orthorhombic PdLaGe<sub>2</sub> (Cmcm, no. 63), neutral missing Pd atom by r²SCAN -> change in net spin moment caused by a single vacancy 0.00 μB
rhombohedral Cd<sub>5</sub>SeS<sub>4</sub> (R3m, no. 160) by DD-RSH-CAM with spin-orbit coupling -> calculated energy band gap 2.1 eV
cubic Hg<sub>3</sub>MgSe<sub>4</sub> (P-43m, no. 215), Li interstitial by a hydrogen-like model (on r2SCAN+rVV10's band mass) (remark: a hydrogen-like estimate) -> donor depth below E<sub>c</sub> 0.00 eV, ionisation energy of the defect's deepest level with respect to the closer band edge 0.00 eV
(0 0 1)-oriented tetragonal ZrSc<sub>4</sub>N<sub>4</sub> surface (I4/m, no. 87) by r²SCAN -> work function 2.6 eV
rhombohedral B<sub>6</sub>As (R-3m, no. 166) by r²SCAN -> clamped-ion dielectric permittivity ε(∞) 7.40
cubic Pb<sub>31</sub>CaSe<sub>32</sub> (Pm-3m, no. 221) by r2SCAN+rVV10 -> incompressibility 54 GPa
triclinic Be<sub>6</sub>Cd<sub>23</sub>CaSe<sub>30</sub> (P1, no. 1) by HSEsol -> E<sub>form</sub> -0.8 eV per atom
trigonal PtS<sub>2</sub> (P-3m1, no. 164) by HSE06 -> E<sub>form</sub> -0.4 eV per atom [lab value: PtS2 (trigonal, P-3m1): formation enthalpy -109 kJ/mol]
Mg2Si2As3P (C2) by HSE06 -> calculated smallest direct gap 1.81 eV
orthorhombic Sb<sub>4</sub>Te<sub>3</sub>S<sub>3</sub> (Pmc2<sub>1</sub>, no. 26) by r2SCAN+rVV10 -> E<sub>form</sub> -0.2 eV per atom
hexagonal MnTaSi (P-62m, no. 189) by r²SCAN -> calculated density 10.40 g/cm^3, decomposition energy ΔE<sub>d</sub> (compound minus competing phases) 24 meV/atom, atomisation energy per atom 5.84 eV per atom, total DOS at the Fermi energy 0.50 per eV per atom
tetragonal CdRh<sub>3</sub>Hf<sub>2</sub> (P4/mmm, no. 123) by r²SCAN -> calculated density 12.76 g/cm^3, decomposition energy ΔE<sub>d</sub> (compound minus competing phases) -5 meV/atom, atomisation energy per atom 5.86 eV per atom, total DOS at the Fermi energy 0.45 per eV per atom
orthorhombic LaCaGe<sub>2</sub> (Amm2, no. 38) by r²SCAN -> calculated density 5.21 g/cm^3, decomposition energy ΔE<sub>d</sub> (compound minus competing phases) 44 meV/atom, atomisation energy per atom 4.27 eV per atom, total DOS at the Fermi energy 0.65 per eV per atom
tetragonal BaO2 (I4/mmm), (001) surface by r2SCAN+rVV10 -> IP 4.6 eV
monoclinic Mg<sub>2</sub>Si<sub>2</sub>AsP<sub>3</sub> (C2, no. 5) by r²SCAN -> calculated density 2.64 g/cm^3, decomposition energy ΔE<sub>d</sub> (compound minus competing phases) 3 meV/atom, atomisation energy per atom 3.72 eV per atom
(1 0 0)-oriented monoclinic Pt<sub>3</sub>Ta surface (P2<sub>1</sub>/m, no. 11) by the study of adsorption in BEEF-vdW (on RPBE's structures) -> Bayesian error estimate σ for the adsorption energy of oxygen (BEEF-vdW) 0.22 eV
orthorhombic Ag<sub>2</sub>K<sub>2</sub>GeSe<sub>4</sub> (Fddd, no. 70) by r²SCAN -> modulus of elasticity in shear 10 GPa, Young modulus 26 GPa
tetragonal PrRbTe<sub>4</sub> (P4/nbm, no. 125), carriers: electrons by HSE06 (remark: without spin-orbit coupling) -> HSE06 minimum same-k energy spacing from the lowest conduction band to the next near the conduction band minimum (up to 5 eV) 0.25 eV
tetragonal Ni<sub>3</sub>Co<sub>4</sub> (I4/mmm, no. 139) by r²SCAN -> average energy of a set of vacancies 1.63 eV
(10-10)-oriented hexagonal Sc<sub>3</sub>GeN<sub>2</sub> surface (P6<sub>3</sub>/mmc, no. 194) by r²SCAN -> work function 2.9 eV
hexagonal RhTi<sub>3</sub>C<sub>2</sub> (P6<sub>3</sub>/mmc, no. 194) by r²SCAN -> calculated density 6.32 g/cm^3, decomposition energy ΔE<sub>d</sub> (compound minus competing phases) 50 meV/atom, atomisation energy per atom 6.68 eV per atom, total DOS at the Fermi energy 0.31 per eV per atom
Y4BiS2 (Cmcm) by r²SCAN -> particle elongation (Gibbs–Wulff construction) 1.1, flatness of the Wulff construction 1.06, Wulff area ratio A<sub>hkl</sub>/A<sub>total</sub> for the dominant form 52 %, mean surface energy of the equilibrium morphology 0.849 J m⁻², energy of formation of a 5 nm nanocrystal -1.446 eV per atom, Wadell sphericity of the Wulff polyhedron 0.89
orthorhombic SnIn<sub>2</sub>ZnO<sub>6</sub> (Ibca, no. 73) by r2SCAN+rVV10 -> volume per atom 12 Å³ per atom
(0 1 0)-oriented monoclinic SbAsSe<sub>3</sub> surface (P2<sub>1</sub>/c, no. 14) by r2SCAN+rVV10 -> IP 5.5 eV